(Y, Sc)-codoped HfO<sub>2</sub> in the antipolar Pbca structure (6.25% and 6.25% cation substitution, respectively, with compensating vacancies at 3.12% of O sites) (stress-free, one quasi-random Hf28Y2Sc2O62 cell) was studied in HSE06 on r2SCAN+rVV10 geometries (remark: not checked against measurements), where its calculated band gap (counting any defect levels) equals 5.6 eV.